Computed values

formula	symmetry	system	theory	remark	maximum zone-center phonon frequency (no LO-TO splitting) [cm⁻¹]
ScBi₂SbS₆	P1, No. 1	+2.4% uniaxial strain along [001]	r²SCAN	without LO-TO splitting	354
Cd2C3	C2/m	-	PBEsol	without LO-TO splitting	1698
Ga₄PAs₂Sb	P4̄m2, No. 115	-	PBEsol	without LO-TO splitting	335
Li₂SiS₃	Cmc2₁, No. 36	at 2 GPa	r2SCAN+D3(BJ)	without LO-TO splitting	612
C15 NbCr2	Fd-3m	-	HSE06	without LO-TO splitting	412
Ba₂BiNbO₆	R3̄, No. 148	-2% biaxial strain in the (0001) plane	r2SCAN+D3(BJ)-ATM	without LO-TO splitting	782
LaYCu₂S₄	P3̄m1, No. 164	-0.75% biaxial strain in the (11-20) plane	r²SCAN	without LO-TO splitting	442
Sr₂TlTaO₆	Fm3̄m, No. 225	-	r²SCAN	without LO-TO splitting	860